{"formula": "Pd(111) bonded to LaAlO₃(101̄4)", "xc": "r²SCAN+rVV10 with HSE06 band edges", "electron injection barrier [eV]": 2.17}